{"formula": "Nb4 cluster on freestanding monolayer MoS2 with one in 16 top S atoms missing", "case": "lowest flat-lying form", "xc": "r2SCAN+rVV10", "remark": "the flat form isn't level", "shortest Nb-Nb internuclear distance in the cluster [Å]": 2.52, "minimum distance to surface S atoms [Å]": 2.36, "Σq_Bader over the cluster atoms [e]": 2.42, "cluster-projected net spin moment, Hirshfeld scheme [Bohr magnetons]": 1.4, "E_adh, frozen free-cluster reference (positive = bound) [eV]": 9.40}